According to r2SCAN meta-GGA, MoNb3O8 (space group No. 65) (-3% equibiaxial strain in (100), other strain components zero) has a calculated energy gap of 0.00 eV.
At the DFT (PBE) level, ZrRuN2 (space group R-3m) (+2% biaxial strain in the (0001) plane, other dimensions held) shows an E(ε) − E(0) of 18.59 meV per atom and a direction-averaged in-plane stress σip (positive for tension) of 13.61 GPa.